* TiTaGaC (space group P-3m1), (0001) in-plane biaxial strain of +3%: PBEsol+DMFT maximum PM-phase persistent d-shell moment 0.074 μB, largest equal-time local magnetic moment of any d shell 1.557 μB, quasiparticle mass renormalization 1.050
* ZrRuAl2 (space group F-43m): PBEsol+DMFT maximum PM-phase persistent d-shell moment 0.048 μB, largest equal-time local magnetic moment of any d shell 1.477 μB